{"formula": "individual N2 molecule on an unsupported, one-atom-thick h-BN membrane perforated by removing one six-atom ring, with each of the 6 rim atoms bonded to one hydrogen atom", "xc": "r²SCAN+rVV10", "zero-point correction to the energy relative to the free gas (at the transition state for passing through) [eV]": 0.043}